[HSE06 hybrid DFT] monoclinic HfO2 (P21/c), Lu on Hf's site next to Y on Hf's site, charge -1, spin 1/2, about C1 symmetry, nucleus: Y with 7 O at 2.17 to 2.34 Å, part of the defect, 2.34 Å from the atom with the most spin (remark: this charge is never the stable one; the isotropic part lacks core polarization): principal ⁸⁹Y hyperfine value (smallest in size) = 3.81 MHz, principal ⁸⁹Y hyperfine value (middle in size) = 3.91 MHz, principal ⁸⁹Y hyperfine value (largest in size) = 4.30 MHz
[HSE06 hybrid DFT] ordered Hf0.5Zr0.5O2 (Pc), W(Hf)–Y(Hf), polar orthorhombic phase, Hf and Zr in alternate (001) planes, charge 0, spin 1/2, about C1 symmetry, nucleus: Y with 7 O at 2.15 to 2.36 Å, part of the defect, 3.8 Å from the atom with the most spin (remark: hardly checked against measurements for such a metal; the isotropic part lacks core polarization): principal ⁸⁹Y hyperfine value (smallest in size) = 0.04 MHz, principal ⁸⁹Y hyperfine value (middle in size) = 0.07 MHz, principal ⁸⁹Y hyperfine value (largest in size) = -0.12 MHz